Computed values

## alpha-cristobalite SiO₂ (101) surface carrying 4.9 × 10¹⁴ single silanols/cm², band of the rock of CH3 bonded to C (mixed with the twist of CH2 bonded to C and Zn; 2 modes per cell) at the reacting site after the step Hf-O-H* + ZnEt2 → Hf-O-ZnEt* + C2H6 (earlier: HfCl4 binds at O-H and loses Cl as HCl, then H2O replaces the grafted group's Cl with OH, releasing HCl (three times)), cell area 1.6 nm²
r2SCAN+rVV10 results
remark: not checked against measurements; the product may have lower forms
per-cell infrared absorption intensity for light polarized normal to the surface: 2.0 km/mol